Within rev-vdW-DF2 with HSE06 band edges, Ir on In's site in InAlP2 [P-4m2] (with the pure elements as reservoirs) (remark: not checked against measurements) is found to have a formation energy with the Fermi level at midgap of 1.62 eV and a defect charge state q (E$_F$ at midgap) of 0.00 e.
An Er substitutional on B in BN (boron nitride) [F-43m] (each chemical potential set to the energy per atom of the pure element) was studied in HSE (remark: not converged with the cell's size; the guest's 4f shell is frozen; not checked against measurements), where its formation energy with the Fermi level at midgap equals 9.58 eV, its defect charge state q (E$_F$ at midgap) equals 0.00 e and its formation energy E$_f$ of the defect with charge 0 for a Fermi level at the top of the valence band equals 9.58 eV.
Within HSE, a Pb substitutional on Al in ordered AlSb$_{0.125}$As$_{0.875}$ [F-43m] (ordered alloy, 16e Wyckoff site, 4-fold As coordination, average bond length 2.48 Å, chemical potentials of the pure elements) (remark: not checked against measurements) is found to have a formation energy with the Fermi level at midgap of 1.87 eV, a defect charge state q (E$_F$ at midgap) of 1 e, a formation energy E$_f$ of the defect with charge +1 for a Fermi level at the top of the valence band of 1.03 eV, a formation energy E$_f$ of the defect with charge 0 for a Fermi level at the top of the valence band of 2.24 eV and a formation energy E$_f$ of the defect with charge -1 for a Fermi level at the top of the valence band of 3.87 eV.
Within r2SCAN+rVV10 with HSE06 band edges, Cr at an interstitial site in monoclinic arsenic triselenide (each chemical potential set to the energy per atom of the pure element) (remark: a lower state may be missing; not checked against measurements) is found to have a formation energy with the Fermi level at midgap of 0.08 eV and a defect charge state q (E$_F$ at midgap) of 2 e.
Within rev-vdW-DF2 with HSE06 band edges, a Co substitutional on Pb in galena (lead sulfide) [Fm-3m] (each chemical potential set to the energy per atom of the pure element) (remark: not checked against measurements) is found to have a formation energy with the Fermi level at midgap of 1.99 eV and a defect charge state q (E$_F$ at midgap) of 0.00 e.
Within r2SCAN with HSE06 band edges, Ar at an interstitial site in cubic boron arsenide [F-43m] (each chemical potential set to the energy per atom of the pure element) (remark: a lower state may be missing; not converged with the cell's size; not checked against measurements) is found to have a formation energy with the Fermi level at midgap of 11.29 eV and a defect charge state q (E$_F$ at midgap) of 0.00 e.
Within r2SCAN+rVV10 with HSE06 band edges, Gd on Zn's site in MgZnSe2 [P-4m2] (an ordered alloy, with the pure elements as reservoirs) (remark: the guest's 4f shell is frozen; not checked against measurements) is found to have a formation energy with the Fermi level at midgap of -2.13 eV and a defect charge state q (E$_F$ at midgap) of 1 e.
Within r2SCAN with HSE06 band edges, an Ir substitutional on Al in zincblende aluminum phosphide [F-43m] (each chemical potential set to the energy per atom of the pure element) (remark: not checked against measurements) is found to have a formation energy with the Fermi level at midgap of 2.77 eV and a defect charge state q (E$_F$ at midgap) of 0.00 e.
Sr on Sb's site in rhombohedral Sb2Te3 [R-3m] (with the pure elements as reservoirs) was studied in r2SCAN+rVV10 with HSE06 band edges (remark: an unsure finite-size correction; not checked against measurements), where its formation energy with the Fermi level at midgap equals -3.30 eV and its defect charge state q (E$_F$ at midgap) equals -1 e.
A Pt substitutional on Ta in orthorhombic tantalum(V) nitride (8f Wyckoff site, 6 N neighbours at a mean 2.09 Å, elemental reservoirs) was studied in HSE (remark: a hybrid suits this metal reservoir poorly; not checked against measurements), where its formation energy with the Fermi level at midgap equals 7.26 eV, its defect charge state q (E$_F$ at midgap) equals -1 e, its formation energy E$_f$ of the defect with charge +3 for a Fermi level at the top of the valence band equals 4.33 eV, its formation energy E$_f$ of the defect with charge -1 for a Fermi level at the top of the valence band equals 8.39 eV and its formation energy E$_f$ of the defect with charge -3 for a Fermi level at the top of the valence band equals 12.61 eV.
Within rev-vdW-DF2 with HSE06 band edges, Au at an interstitial site in 2H-molybdenum diselenide [P6$_3$/mmc] (each chemical potential set to the energy per atom of the pure element) (remark: a lower state may be missing; not checked against measurements) is found to have a formation energy with the Fermi level at midgap of 2.58 eV and a defect charge state q (E$_F$ at midgap) of 1 e.
Within r2SCAN with HSE06 band edges, a Te substitutional on S in zincblende zinc sulfide [F-43m] (each chemical potential set to the energy per atom of the pure element) (remark: not checked against measurements) is found to have a formation energy with the Fermi level at midgap of 1.37 eV and a defect charge state q (E$_F$ at midgap) of 0.00 e.
Within r2SCAN with HSE06 band edges, a Ru substitutional on Ga in ordered Ga$_{0.75}$Al$_{0.25}$P [P-43m] (ordered compound, μ$_i$ set to the pure elements) (remark: not checked against measurements) is found to have a formation energy with the Fermi level at midgap of 2.02 eV and a defect charge state q (E$_F$ at midgap) of 0.00 e.
Pt at an interstitial site in rhombohedral barium titanate [R3m] (each chemical potential set to the energy per atom of the pure element) was studied in r2SCAN with HSE06 band edges (remark: a lower state may be missing; not checked against measurements), where its formation energy with the Fermi level at midgap equals 4.11 eV and its defect charge state q (E$_F$ at midgap) equals 2 e.
Within rev-vdW-DF2 with HSE06 band edges, a Ba substitutional on In in InSb (indium antimonide) (each chemical potential set to the energy per atom of the pure element) (remark: an unsure finite-size correction; not converged with the cell's size; not checked against measurements) is found to have a formation energy with the Fermi level at midgap of -0.17 eV and a defect charge state q (E$_F$ at midgap) of 1 e.
A N substitutional on S in stibnite (antimony trisulfide) (Wyckoff position 4c, 3-fold coordinated by Sb, mean distance 2.75 Å, elemental reservoirs) was studied in rev-vdW-DF2 with HSE06 band edges (remark: a lower state may be missing; not checked against measurements), where its formation energy with the Fermi level at midgap equals 1.99 eV and its defect charge state q (E$_F$ at midgap) equals -1 e.
Within rev-vdW-DF2 with HSE06 band edges, a Li substitutional on Dy in cubic dysprosium oxide (at the 8a Wyckoff position, CN = 6 (O), d$_{avg}$ = 2.28 Å, Δμ$_i$ = 0 for all exchanged species, referenced to the pure elements) (remark: the guest's 4f shell is frozen; not checked against measurements) is found to have a formation energy with the Fermi level at midgap of 6.00 eV and a defect charge state q (E$_F$ at midgap) of -2 e.
Interstitial Mo in rock-salt PbSe [Fm-3m] (with the pure elements as reservoirs) was studied in r2SCAN+rVV10 with HSE06 band edges (remark: a lower state may be missing; not checked against measurements), where its formation energy with the Fermi level at midgap equals 2.84 eV and its defect charge state q (E$_F$ at midgap) equals 3 e.
Within HSE, a W substitutional on Li in ferroelectric lithium niobate [R3c] (each chemical potential set to the energy per atom of the pure element) (remark: an unsure finite-size correction; a hybrid suits this metal reservoir poorly; not checked against measurements) is found to have a formation energy with the Fermi level at midgap of -1.76 eV.
Vanadium (V, which isn't a vacancy) on Ga's site in alpha-Ga2O3 [R-3c] (with the pure elements as reservoirs) was studied in rev-vdW-DF2 with HSE06 band edges (remark: not checked against measurements), where its formation energy with the Fermi level at midgap equals -1.97 eV and its defect charge state q (E$_F$ at midgap) equals 2 e.
Within r2SCAN+rVV10 with HSE06 band edges, Cr at an interstitial site in ordered AlSb$_{0.5}$As$_{0.5}$ [P-4m2] (ordered compound, μ$_i$ set to the pure elements) (remark: a lower state may be missing; not checked against measurements) is found to have a formation energy with the Fermi level at midgap of 1.41 eV and a defect charge state q (E$_F$ at midgap) of 1 e.
Within HSE, Sr on Cd's site in zinc-blende CdS [F-43m] (with the pure elements as reservoirs) (remark: not checked against measurements) is found to have a formation energy with the Fermi level at midgap of -2.18 eV, a defect charge state q (E$_F$ at midgap) of 0.00 e and a formation energy E$_f$ of the defect with charge 0 for a Fermi level at the top of the valence band of -2.18 eV.
Within r2SCAN with HSE06 band edges, a P substitutional on Zn in ordered Mg$_{0.25}$Zn$_{0.75}$Se [P-43m] (ordered alloy, at the chemical-potential limit that minimizes the defect formation energy, μ_P = 0 eV and μ_Zn = -1.35 eV referenced to the elements) (remark: not checked against measurements) is found to have a formation energy with the Fermi level at midgap of 2.21 eV.
A Cu substitutional on Ge in cristobalite-like germanium diselenide [I-42d] (each chemical potential set to the energy per atom of the pure element) was studied in HSE (remark: not checked against measurements), where its formation energy with the Fermi level at midgap equals 1.96 eV, its defect charge state q (E$_F$ at midgap) equals -2 e, its formation energy E$_f$ of the defect with charge +3 for a Fermi level at the top of the valence band equals 1.04 eV, its formation energy E$_f$ of the defect with charge +1 for a Fermi level at the top of the valence band equals 1.60 eV, its formation energy E$_f$ of the defect with charge 0 for a Fermi level at the top of the valence band equals 2.08 eV and its formation energy E$_f$ of the defect with charge -2 for a Fermi level at the top of the valence band equals 4.40 eV.